Formula  Symmetry  Case  Theory  Result
LaMg₅  #216  -  DFT (r2SCAN)  volumetric mass density 2.761 g/cm³; average nearest-neighbour interatomic distance 3.195 angstrom; lattice constant a 8.557 angstrom; mean first-shell distance at the Mg site 3.250 angstrom
Al₂CS  #122  -  PBEsol+D3  V/N 15 Å^3/atom
ZrHfSi  #139  -  WC  near-Fermi-level density of states (DOS, window half-width ≈ 0.2 eV) 0.595 states/eV per atom
LuBiC₃N₆  #146  -  hybrid DFT (HSE06)  volumetric mass density 4.633 g/cm³; average nearest-neighbour interatomic distance 1.410 angstrom; lattice constant a 6.475 angstrom; c-axis length 14.93 angstrom; average of the 6 shortest interatomic distances from the Bi site 2.494 angstrom
C₁₀H₁₂O₈  #2  at 3 GPa  mBJ  electron band mass 5.66 m_0
Bi₂LaInO₆  #146  -  hybrid DFT (HSE06)  optical absorption threshold at 10 per micron 4.481 eV; reflectance at 589 nm 13.77 %; n at 589 nm 2.180; 589 nm extinction coefficient 0.000; n at 193 nm 2.250; 193 nm extinction coefficient 1.086
La₂NiIn₄Ge₂  #139  -  MACE-MPA-0 (machine-learned potential)  bulk modulus B0 65 GPa
KScSe₂  #127  -  MS1  theoretical minimum direct energy gap 1.374 eV